Compound & Symmetry & Functional & Result \\
\hline
Sc4CoPt2Zn & R-3m & r2SCAN & field gradient Vzz (Pt) -1.23 ×10²¹ V/m²; field gradient's asymmetry (Pt) 0.37 \\
AuPdTeO6 & C2/c, No. 15 & r2SCAN & field gradient Vzz (Au) -12.9 ×10²¹ V/m²; field gradient's asymmetry (Au) 0.55; quadrupole coupling size (Au) 171 MHz; highest NQR line (Au) 89.8 MHz \\
IrCsPoO6 & Imma, No. 74 & r2SCAN & field gradient Vzz (Ir) -6.91 ×10²¹ V/m²; field gradient's asymmetry (Ir) 0.71 \\
Ir2LaGe2 & I4/mmm, No. 139 & r2SCAN & field gradient Vzz (Ir) -6.70 ×10²¹ V/m²; field gradient's asymmetry (Ir) 0.00 \\